Relaxed structures from a DFT study of these cases:
- bis(acetylacetonato)dioxomolybdenum adsorbed on amorphous Al2O3 with 7.2 OH per nm²
- the reaction O-H* + MoO2(acac)2 → O-MoO(OH)(acac)2* (MoO2(acac)2 = bis(acetylacetonato)dioxomolybdenum) on amorphous Al2O3 with 7.2 OH per nm²
- the reaction O-H* + MoO2(acac)2 → O-MoO2(acac)* + Hacac (MoO2(acac)2 = bis(acetylacetonato)dioxomolybdenum) on amorphous Al2O3 with 7.2 OH per nm²
- the reaction MoO2(acac)2 → MoO2(acac)* + acac* (MoO2(acac)2 = bis(acetylacetonato)dioxomolybdenum) on amorphous Al2O3 with 7.2 OH per nm²

They can include metastable forms and reference structures, such as a clean host or a free molecule. Learned potentials proposed many of the starting structures, and made any amorphous part.

A slab (Al72C10H42MoO128), relaxed in r2SCAN+rVV10 with the first 104 atoms held:
253
Lattice="14.9465 0 0 -0.4733 14.8365 0 0 0 35" pbc="T T F"
H 10.179 3.767 6
H 2.469 11.185 6
H 1.038 0.044 6.199
H 8.275 7.462 6.199
H 3.041 3.541 6.731
H 10.277 10.959 6.731
O 0.355 0.411 6.761
O 10.582 3.503 6.829
O 7.592 7.829 6.761
O 2.872 10.921 6.829
H 12.92 3.476 7.071
H 5.21 10.895 7.071
O 3.419 3.941 7.52
O 10.655 11.36 7.52
H 5.532 0.909 7.611
H 12.769 8.327 7.611
O 12.959 4.206 7.703
H 6.51 6.627 7.696
O 5.249 11.624 7.703
H 13.746 14.045 7.696
O 0.907 3.279 7.923
O 9.609 5.759 7.856
O 8.144 10.697 7.923
O 1.899 13.177 7.856
O 2.869 1.349 8.008
O 5.553 1.782 8.013
O 10.105 8.767 8.008
O 12.79 9.2 8.013
O 9.796 0.95 8.106
Al 0.861 1.464 8.097
Al 9.611 2.621 8.104
O 7.967 3.343 8.13
Al 11.228 4.802 8.081
O 2.086 8.368 8.106
Al 8.097 8.883 8.097
Al 1.901 10.039 8.104
O 0.257 10.761 8.13
Al 3.518 12.22 8.081
O 6.423 5.827 8.281
O 13.659 13.245 8.281
Al 8.091 5.105 8.485
Al 0.382 12.523 8.485
Al 4.02 2.601 8.626
O 11.853 6.381 8.639
Al 11.257 10.019 8.626
O 4.143 13.8 8.639
O 14.057 1.818 8.656
O 6.348 9.236 8.656
Al 2.06 4.405 8.78
Al 10.14 7.227 8.85
Al 9.296 11.824 8.78
Al 2.43 14.646 8.85
Al 14.329 3.701 8.858
Al 6.619 11.12 8.858
O 3.364 5.818 9.201
O 10.6 13.236 9.201
Al 6.812 2.434 9.336
O 10.482 3.667 9.326
Al 14.049 9.853 9.336
O 2.772 11.086 9.326
Al 10.332 0.011 9.432
O 1.192 0.202 9.424
Al 2.622 7.429 9.432
O 8.428 7.62 9.424
O 5.396 3.583 9.509
O 0.506 5.039 9.528
Al 5.085 5.312 9.5
O 12.633 11.001 9.509
O 7.743 12.458 9.528
Al 12.322 12.73 9.5
O 2.82 3.28 9.972
O 10.057 10.698 9.972
Al 12.64 7.015 10.114
Al 4.93 14.433 10.114
O 6.635 0.832 10.174
Al 13.199 1.684 10.16
O 8.344 5.219 10.245
O 13.872 8.251 10.174
Al 5.489 9.102 10.16
O 0.634 12.638 10.245
O 11.574 0.961 10.329
O 3.864 8.38 10.329
O 13.266 3.426 10.36
O 5.556 10.844 10.36
O 3.74 0.205 10.503
O 10.977 7.623 10.503
O 8.234 2.634 10.619
O 0.524 10.053 10.619
Al 7.493 6.852 10.739
O 1.411 7.275 10.674
Al -0.217 14.27 10.739
O 8.648 14.694 10.674
Al 9.451 3.925 10.781
Al 1.741 11.344 10.781
O 5.783 6.028 10.955
O 13.02 13.446 10.955
O 13.334 5.786 11.122
O 5.624 13.205 11.122
Al 0.323 5.853 11.183
Al 7.559 13.271 11.183
O 14.385 0.993 11.252
O 6.675 8.411 11.252
Al 7.978 1.094 11.604
Al 0.268 8.512 11.604
Al 2.663 3.555 11.645
Al 9.888 10.959 11.643
Al 12.511 4.334 11.704
Al 4.804 11.749 11.701
O 10.705 4.464 11.954
O 2.999 11.884 11.951
Al 2.937 0.412 12.087
Al 11.039 0.916 12.082
Al 10.172 7.826 12.086
Al 3.352 8.341 12.085
O 1.12 4.365 12.198
O 8.616 6.927 12.215
O 8.359 11.801 12.189
O 0.9 14.364 12.22
O 4.001 4.343 12.511
O 11.238 11.752 12.489
O 9.548 1.715 12.56
O 2.828 2.099 12.575
O 0.149 6.92 12.62
O 1.851 9.12 12.565
O 10.014 9.504 12.567
O 7.366 14.339 12.612
O 12.357 2.011 12.694
Al 5.191 5.755 12.69
O 4.666 9.464 12.674
Al 12.417 13.171 12.693
O 6.633 1.697 12.773
O 13.876 9.109 12.756
Al 13.96 1.238 12.893
Al 6.267 8.667 12.902
O 10.938 14.318 13.044
O 3.732 6.924 13.068
O 11.379 7.201 13.179
O 3.655 14.599 13.187
O 6.643 4.779 13.331
O 13.897 12.195 13.301
O 12.706 4.52 13.504
O 6.237 7.079 13.542
O 4.993 11.957 13.516
O 13.448 14.491 13.543
Al 7.827 6.306 13.726
Al 0.096 13.719 13.718
Al 5.411 0.791 13.781
Al 6.644 3.118 13.83
Al 10.845 4.852 13.816
Al 12.664 8.205 13.777
Al 13.903 10.534 13.794
Al 3.135 12.304 13.804
Al 0.676 3.822 13.88
Al 7.929 11.273 13.868
O 14.483 2.484 13.98
O 6.795 9.933 13.978
Al 3.663 3.432 14.054
Al 10.95 10.908 14.056
Al 9.482 2.06 14.315
Al 0.343 6.874 14.322
Al 1.787 9.478 14.306
O 1.404 12.597 14.328
Al 7.554 14.3 14.316
O 9.116 5.187 14.374
O 5.058 2.456 14.501
Al 12.538 2.731 14.503
O 10.796 3.178 14.537
O 12.316 9.886 14.474
Al 4.85 10.216 14.462
O 3.092 10.609 14.535
H 0.993 11.688 14.643
H 8.684 4.256 14.671
O 9.473 0.334 14.82
O 8.085 2.963 14.785
O 2.052 3.102 14.794
O 0.118 5.199 14.802
O 0.377 10.351 14.774
O 9.337 10.602 14.776
O 7.338 12.624 14.804
O 3.938 5.086 14.924
Al 3.503 6.982 14.933
O 13.63 7.215 14.914
O 8.578 7.503 14.937
O 1.788 7.754 14.88
O 11.35 12.554 14.897
Al 10.711 14.39 14.894
O 5.899 14.637 14.915
O 1.292 0.036 14.967
Al 13.174 5.417 15.078
Al 5.448 12.863 15.103
O 4.589 8.524 15.185
O 12.206 1.044 15.281
O 11.406 5.745 15.337
O 3.671 13.171 15.359
Al 8.866 9.096 15.64
Al 1.506 1.639 15.69
H 11.564 12.355 15.838
O 13.132 3.78 15.93
H 3.972 5.037 15.896
Al 9.888 6.522 15.851
Al 2.134 13.922 15.869
O 5.407 11.213 15.953
H 4.782 8.438 16.128
H 12.015 1.235 16.253
H 13.947 3.394 16.326
O 10.365 8.309 16.309
H 6.237 10.877 16.342
O 3.009 0.856 16.393
H 13.215 10.001 16.607
O 10.344 14.033 16.649
O 3.591 6.715 16.705
O 0.361 2.272 16.82
O 7.829 9.784 16.868
H 10.916 8.587 17.042
H 14.183 11.412 17.009
H 3.6 1.147 17.087
O 1.415 13.163 17.244
O 9.231 5.93 17.321
H 2.914 7.09 17.266
C 13.596 10.592 17.439
H 14.852 1.729 17.471
H 9.24 4.996 17.528
O 11.442 1.852 17.589
H 7.569 9.231 17.609
H 8.713 11.482 17.636
O 11.56 11.786 17.566
H 1.81 12.35 17.558
H 14.262 9.986 18.051
O 8.795 12.305 18.148
C 12.473 11.184 18.224
H 11.532 4.31 18.259
Mo 10.238 13.491 18.335
C 12.085 2.274 18.559
O 12.135 14.147 18.597
H -0.224 13.951 19.03
C 11.743 3.641 19.093
C 13.37 0.187 19.172
C 13.145 1.548 19.208
O 9.488 14.732 19.175
C 12.48 11.051 19.618
H 10.83 3.55 19.689
H 12.522 4.057 19.73
H 13.808 2.12 19.846
C 14.123 14.44 19.806
H 13.254 10.438 20.058
O 10.675 12.488 20.119
H 0.258 0.358 20.302
C 11.564 11.651 20.478
H 13.837 13.666 20.522
C 11.592 11.351 21.946
H 12.362 10.629 22.207
H 10.615 10.968 22.247
H 11.751 12.278 22.5

A slab (Al72C10H42MoO128), relaxed in r2SCAN+rVV10 with the first 104 atoms held:
253
Lattice="14.9465 0 0 -0.4733 14.8365 0 0 0 35" pbc="T T F"
H 10.179 3.767 6
H 2.469 11.185 6
H 1.038 0.044 6.199
H 8.275 7.462 6.199
H 3.041 3.541 6.731
H 10.277 10.959 6.731
O 0.355 0.411 6.761
O 10.582 3.503 6.829
O 7.592 7.829 6.761
O 2.872 10.921 6.829
H 12.92 3.476 7.071
H 5.21 10.895 7.071
O 3.419 3.941 7.52
O 10.655 11.36 7.52
H 5.532 0.909 7.611
H 12.769 8.327 7.611
O 12.959 4.206 7.703
H 6.51 6.627 7.696
O 5.249 11.624 7.703
H 13.746 14.045 7.696
O 0.907 3.279 7.923
O 9.609 5.759 7.856
O 8.144 10.697 7.923
O 1.899 13.177 7.856
O 2.869 1.349 8.008
O 5.553 1.782 8.013
O 10.105 8.767 8.008
O 12.79 9.2 8.013
O 9.796 0.95 8.106
Al 0.861 1.464 8.097
Al 9.611 2.621 8.104
O 7.967 3.343 8.13
Al 11.228 4.802 8.081
O 2.086 8.368 8.106
Al 8.097 8.883 8.097
Al 1.901 10.039 8.104
O 0.257 10.761 8.13
Al 3.518 12.22 8.081
O 6.423 5.827 8.281
O 13.659 13.245 8.281
Al 8.091 5.105 8.485
Al 0.382 12.523 8.485
Al 4.02 2.601 8.626
O 11.853 6.381 8.639
Al 11.257 10.019 8.626
O 4.143 13.8 8.639
O 14.057 1.818 8.656
O 6.348 9.236 8.656
Al 2.06 4.405 8.78
Al 10.14 7.227 8.85
Al 9.296 11.824 8.78
Al 2.43 14.646 8.85
Al 14.329 3.701 8.858
Al 6.619 11.12 8.858
O 3.364 5.818 9.201
O 10.6 13.236 9.201
Al 6.812 2.434 9.336
O 10.482 3.667 9.326
Al 14.049 9.853 9.336
O 2.772 11.086 9.326
Al 10.332 0.011 9.432
O 1.192 0.202 9.424
Al 2.622 7.429 9.432
O 8.428 7.62 9.424
O 5.396 3.583 9.509
O 0.506 5.039 9.528
Al 5.085 5.312 9.5
O 12.633 11.001 9.509
O 7.743 12.458 9.528
Al 12.322 12.73 9.5
O 2.82 3.28 9.972
O 10.057 10.698 9.972
Al 12.64 7.015 10.114
Al 4.93 14.433 10.114
O 6.635 0.832 10.174
Al 13.199 1.684 10.16
O 8.344 5.219 10.245
O 13.872 8.251 10.174
Al 5.489 9.102 10.16
O 0.634 12.638 10.245
O 11.574 0.961 10.329
O 3.864 8.38 10.329
O 13.266 3.426 10.36
O 5.556 10.844 10.36
O 3.74 0.205 10.503
O 10.977 7.623 10.503
O 8.234 2.634 10.619
O 0.524 10.053 10.619
Al 7.493 6.852 10.739
O 1.411 7.275 10.674
Al -0.217 14.27 10.739
O 8.648 14.694 10.674
Al 9.451 3.925 10.781
Al 1.741 11.344 10.781
O 5.783 6.028 10.955
O 13.02 13.446 10.955
O 13.334 5.786 11.122
O 5.624 13.205 11.122
Al 0.323 5.853 11.183
Al 7.559 13.271 11.183
O 14.385 0.993 11.252
O 6.675 8.411 11.252
Al 7.978 1.094 11.604
Al 0.268 8.512 11.604
Al 2.637 3.559 11.648
Al 9.894 10.97 11.64
Al 12.537 4.315 11.709
Al 4.801 11.75 11.701
O 10.728 4.489 11.904
O 2.997 11.879 11.954
Al 2.939 0.413 12.089
Al 11.057 0.939 12.08
Al 10.179 7.827 12.077
Al 3.331 8.333 12.079
O 1.108 4.386 12.225
O 8.6 6.985 12.233
O 8.357 11.774 12.208
O 0.912 14.351 12.211
O 3.993 4.344 12.502
O 11.229 11.771 12.489
O 9.545 1.703 12.564
O 2.83 2.104 12.584
O 12.365 2.063 12.637
O 0.148 6.919 12.616
O 1.839 9.12 12.567
O 10.085 9.513 12.572
O 7.385 14.334 12.625
Al 5.18 5.753 12.698
O 13.858 9.115 12.738
O 4.642 9.451 12.67
Al 12.418 13.18 12.688
O 6.629 1.693 12.765
Al 13.945 1.261 12.905
Al 6.242 8.666 12.89
O 3.731 6.923 13.067
O 10.962 14.355 13.062
O 11.359 7.132 13.165
O 3.665 14.604 13.182
O 6.632 4.782 13.348
O 13.876 12.191 13.322
O 12.73 4.531 13.497
O 4.986 11.945 13.515
O 13.466 14.497 13.533
O 6.248 7.091 13.569
Al 10.936 4.969 13.721
Al 7.829 6.324 13.727
Al 12.637 8.195 13.738
Al 0.104 13.712 13.708
Al 5.421 0.778 13.784
Al 6.62 3.11 13.815
Al 13.879 10.523 13.811
Al 3.124 12.284 13.811
Al 0.624 3.9 13.932
Al 7.923 11.228 13.896
O 14.483 2.517 13.991
Al 3.643 3.418 14.036
O 6.751 9.928 13.964
Al 10.913 10.858 14.028
O 9.13 5.149 14.163
Al 9.508 2.066 14.304
Al 0.282 6.858 14.32
Al 1.763 9.467 14.309
O 1.396 12.583 14.338
Al 7.59 14.286 14.329
Al 12.554 2.886 14.45
H 8.731 4.236 14.38
O 5.049 2.451 14.495
O 10.783 3.223 14.49
O 12.293 9.871 14.461
Al 4.835 10.196 14.457
O 3.078 10.593 14.54
H 0.976 11.678 14.653
O 8.064 2.921 14.786
O 2.03 3.138 14.79
O 0.356 10.342 14.792
O 9.307 10.49 14.791
O 7.354 12.607 14.816
O 1.322 0.044 14.925
O 9.505 0.343 14.88
O 3.949 5.089 14.91
O 0.105 5.236 14.941
Al 3.463 6.974 14.929
O 13.593 7.263 14.881
O 1.749 7.741 14.87
O 11.205 12.507 14.888
Al 10.76 14.43 14.929
O 5.922 14.626 14.914
O 8.677 7.342 15.133
Al 5.455 12.848 15.09
O 12.294 1.153 15.153
O 4.554 8.503 15.2
O 11.287 5.702 15.346
O 3.68 13.169 15.346
Al 1.501 1.65 15.638
Al 13.084 5.596 15.555
Al 8.958 8.994 15.739
H 4.021 5.03 15.878
Al 9.673 6.035 15.949
H 11.318 12.462 15.853
Al 2.157 13.951 15.86
H 12.703 1.034 16.019
O 13.066 3.8 15.997
O 5.401 11.194 15.95
H 8.205 3.981 16.208
H 4.646 8.489 16.162
O 3.023 0.898 16.345
H 6.215 10.825 16.338
H 13.855 3.403 16.415
O 10.615 8.626 16.451
O 8.536 4.781 16.674
O 3.51 6.742 16.722
O 10.866 14.079 16.676
O 0.321 2.165 16.805
O 7.73 9.463 16.872
H 3.624 1.206 17.023
H 0.386 7.926 17.125
O 12.899 6.459 17.24
H 2.668 6.778 17.175
H 10.297 11.088 17.165
H 7.373 8.693 17.329
O 1.477 13.278 17.288
H 10.462 14.678 17.303
C 11.321 9.201 17.361
H 1.662 12.368 17.512
H 0.191 1.631 17.59
O 9.946 6.397 17.717
C 13.324 7.584 17.666
H 10.9 6.397 17.892
C 12.555 8.752 17.852
C 10.77 10.473 17.933
C -0.168 7.657 18.032
H 4.926 7.447 18.296
H 0.181 6.681 18.371
O 7.359 6.595 18.526
H 13.056 9.497 18.456
H 11.515 11.058 18.466
H 9.967 10.204 18.629
Mo 8.783 4.84 18.704
H 5.85 8.902 18.721
H 0.041 8.421 18.778
O 10.126 3.836 18.899
O 7.432 3.852 18.958
C 5.497 7.934 19.093
C 6.673 7.083 19.462
H 4.852 8.126 19.948
O 8.99 5.688 20.506
C 6.99 6.911 20.833
C 8.143 6.302 21.273
H 6.356 7.387 21.567
C 8.54 6.32 22.713
H 9.524 6.784 22.806
H 8.639 5.293 23.071
H 7.823 6.857 23.328

A slab (Al72C5H34MoO126), relaxed in r2SCAN+rVV10 with the first 104 atoms held:
238
Lattice="14.9465 0 0 -0.4733 14.8365 0 0 0 35" pbc="T T F"
H 10.179 3.767 6
H 2.469 11.185 6
H 1.038 0.044 6.198
H 8.275 7.462 6.198
H 3.041 3.541 6.731
H 10.277 10.959 6.731
O 0.355 0.411 6.761
O 10.582 3.503 6.828
O 7.592 7.829 6.761
O 2.872 10.921 6.828
H 12.92 3.476 7.071
H 5.21 10.894 7.071
O 3.419 3.941 7.52
O 10.655 11.36 7.52
H 5.532 0.909 7.611
H 12.769 8.327 7.611
O 12.959 4.206 7.703
H 6.51 6.627 7.696
O 5.249 11.624 7.703
H 13.746 14.045 7.696
O 0.908 3.279 7.923
O 9.609 5.759 7.856
O 8.144 10.697 7.923
O 1.899 13.177 7.856
O 2.869 1.349 8.008
O 5.553 1.782 8.013
O 10.106 8.767 8.008
O 12.79 9.2 8.013
O 9.796 0.95 8.106
Al 0.861 1.464 8.097
Al 9.611 2.621 8.104
O 7.967 3.343 8.13
Al 11.228 4.802 8.081
O 2.086 8.368 8.106
Al 8.097 8.882 8.097
Al 1.901 10.039 8.104
O 0.257 10.761 8.13
Al 3.518 12.22 8.081
O 6.422 5.827 8.281
O 13.659 13.245 8.281
Al 8.092 5.105 8.485
Al 0.382 12.523 8.485
Al 4.02 2.601 8.626
O 11.853 6.381 8.639
Al 11.257 10.019 8.626
O 4.143 13.8 8.639
O 14.058 1.818 8.656
O 6.348 9.236 8.656
Al 2.06 4.405 8.78
Al 10.14 7.227 8.85
Al 9.296 11.824 8.78
Al 2.43 14.646 8.85
Al 14.329 3.702 8.858
Al 6.62 11.12 8.858
O 3.364 5.818 9.201
O 10.6 13.236 9.201
Al 6.812 2.434 9.336
O 10.482 3.667 9.326
Al 14.048 9.853 9.336
O 2.772 11.086 9.326
Al 10.332 0.011 9.432
O 1.192 0.202 9.424
Al 2.622 7.429 9.432
O 8.428 7.62 9.424
O 5.396 3.583 9.509
O 0.506 5.039 9.528
Al 5.085 5.312 9.5
O 12.633 11.001 9.509
O 7.743 12.458 9.528
Al 12.322 12.73 9.5
O 2.82 3.28 9.972
O 10.057 10.698 9.972
Al 12.64 7.015 10.114
Al 4.93 14.433 10.114
O 6.635 0.832 10.174
Al 13.199 1.684 10.16
O 8.344 5.219 10.245
O 13.872 8.251 10.174
Al 5.489 9.102 10.16
O 0.634 12.638 10.245
O 11.574 0.961 10.329
O 3.864 8.38 10.329
O 13.266 3.426 10.36
O 5.556 10.844 10.36
O 3.74 0.205 10.503
O 10.977 7.623 10.503
O 8.234 2.634 10.619
O 0.524 10.052 10.619
Al 7.493 6.852 10.739
O 1.411 7.275 10.674
Al -0.216 14.27 10.739
O 8.648 14.694 10.674
Al 9.451 3.925 10.782
Al 1.741 11.344 10.782
O 5.783 6.028 10.955
O 13.02 13.446 10.955
O 13.334 5.786 11.122
O 5.624 13.205 11.122
Al 0.322 5.853 11.183
Al 7.559 13.271 11.183
O 14.385 0.993 11.252
O 6.675 8.411 11.252
Al 7.978 1.094 11.604
Al 0.268 8.512 11.604
Al 2.66 3.546 11.645
Al 9.899 10.981 11.64
Al 12.51 4.337 11.701
Al 4.805 11.746 11.711
O 10.708 4.46 11.953
O 2.997 11.894 11.953
Al 2.931 0.402 12.085
Al 11.047 0.908 12.086
Al 10.184 7.831 12.089
Al 3.339 8.341 12.08
O 1.119 4.365 12.196
O 8.62 6.945 12.219
O 8.362 11.8 12.196
O 0.9 14.347 12.212
O 3.996 4.337 12.508
O 11.248 11.766 12.497
O 9.553 1.706 12.558
O 2.814 2.087 12.571
O 0.147 6.917 12.621
O 1.841 9.123 12.565
O 10.092 9.523 12.558
O 7.375 14.337 12.611
O 12.362 2.012 12.697
Al 5.186 5.75 12.692
O 4.648 9.475 12.652
Al 12.43 13.172 12.684
O 6.62 1.69 12.754
O 13.887 9.115 12.778
Al 13.97 1.239 12.897
Al 6.24 8.663 12.896
O 3.728 6.925 13.063
O 10.963 14.326 13.07
O 11.388 7.196 13.178
O 3.642 14.578 13.19
O 6.636 4.769 13.332
O 13.888 12.196 13.328
O 12.698 4.521 13.513
O 6.234 7.074 13.536
O 5 11.975 13.526
O 13.466 14.492 13.546
Al 7.825 6.309 13.728
Al 0.112 13.716 13.72
Al 5.407 0.775 13.766
Al 6.638 3.104 13.821
Al 10.836 4.862 13.816
Al 12.666 8.209 13.787
Al 13.892 10.535 13.834
Al 3.149 12.336 13.811
Al 0.679 3.834 13.878
Al 7.914 11.263 13.879
O 14.482 2.498 13.98
O 6.765 9.937 13.952
Al 10.909 10.836 14.021
Al 3.67 3.439 14.06
Al 9.478 2.052 14.304
O 9.106 5.163 14.319
Al 0.342 6.877 14.327
Al 1.781 9.489 14.306
Al 7.561 14.29 14.309
Al 4.837 10.227 14.442
O 1.409 12.607 14.375
O 5.052 2.44 14.492
Al 12.545 2.763 14.473
O 10.792 3.171 14.543
O 12.308 9.881 14.495
O 3.085 10.622 14.519
H 8.692 4.277 14.655
O 9.298 10.528 14.735
H 0.994 11.679 14.666
O 9.487 0.321 14.828
O 8.061 2.903 14.793
O 2.054 3.113 14.792
O 0.106 5.198 14.807
O 0.381 10.373 14.798
O 7.368 12.625 14.846
O 1.341 0.063 14.921
O 3.96 5.084 14.914
Al 3.502 6.99 14.936
O 13.627 7.213 14.919
O 1.786 7.764 14.874
O 11.161 12.509 14.935
Al 10.704 14.373 14.926
O 5.908 14.634 14.892
O 8.568 7.476 14.963
Al 13.163 5.429 15.092
O 4.591 8.528 15.166
Al 5.462 12.857 15.176
O 12.251 1.055 15.251
O 11.389 5.759 15.341
O 3.684 13.185 15.38
Al 1.521 1.644 15.676
Al 8.784 9.089 15.681
O 13.104 3.776 15.942
H 4.003 5.041 15.887
Al 9.889 6.554 15.9
O 5.405 11.173 15.936
H 11.14 12.274 15.883
Al 2.143 13.933 15.88
H 4.96 8.412 16.052
H 12.352 1.091 16.211
H 13.911 3.396 16.349
H 6.226 10.749 16.286
O 3.002 0.88 16.446
O 10.289 8.333 16.38
O 3.578 6.666 16.687
O 10.519 14.158 16.746
H 7.328 1.857 16.837
O 0.338 2.214 16.81
O 7.574 9.679 16.785
H 10.838 8.677 17.085
H 3.338 1.081 17.32
H 5.704 1.266 17.261
O 9.203 5.812 17.28
H 3.065 7.187 17.302
O 1.504 13.306 17.346
O 10.085 11.58 17.422
H 7.938 10.228 17.493
H 1.416 12.366 17.495
C 6.748 1.292 17.567
H 0.125 1.674 17.573
H 9.524 4.962 17.579
O 8.101 14.654 17.671
C 6.832 14.754 17.728
Mo 9.56 13.15 17.922
C 5.993 13.662 17.986
H 4.925 13.82 18.045
O 7.759 12.161 18.435
C 6.512 12.445 18.437
H 6.829 1.808 18.529
H 5.916 10.413 18.693
H 4.569 11.585 18.734
C 5.605 11.407 19.013
O 10.2 13.445 19.454
H 5.697 11.447 20.102
